a-InGaZnO (In:Ga:Zn = 1:4:1), H atom (neighbours Ga at 1.74 Å (which has 3 O), Ga at 1.76 Å (3 O); nearest O at 2.68 and 2.69 Å) at an O vacancy holding one H (charge +1; as H on metal; the missing O was bonded to 1 In and 2 Ga; nearest metals Ga at 1.8 Å, Ga at 1.9 Å, In at 2.4 Å, Ga at 3.2 Å and Ga at 3.5 Å) / HSE06 on r2SCAN geometries (remark: such values missed their lab check, which had only other elements; a learned potential made the glass) / quadrupole coupling C_Q of ²H 0.069 MHz / field-gradient asymmetry η 0.37